First-principles data

We ran r2SCAN on Y₆CTe₃S₂ in C2/m and found that its average Y Bader charge is 1.70 e, its average C Bader charge is -2.52 e, its average Te Bader charge is -1.41 e and its average S Bader charge is -1.72 e. We ran r2SCAN on SrCu₄Ag₈ in I4/mmm and found that its interband part of Im ε(ω) at a photon energy of 0.5 eV is 90, its interband part of Im ε(ω) at a photon energy of 0.75 eV is 52, its interband part of Im ε(ω) at a photon energy of 1 eV is 39, its interband part of Im ε(ω) at a photon energy of 1.25 eV is 22, its interband part of Im ε(ω) at a photon energy of 1.5 eV is 11 and its interband part of Im ε(ω) at a photon energy of 2 eV is 5.4. When ZrTaFe in Imma is calculated with r2SCAN, the volume is 17.4 Å³/atom. We ran r2SCAN on K₂Ni₂CrSe₄ in C2/m and found that its density of states at the Fermi level is 0.27 per eV per atom.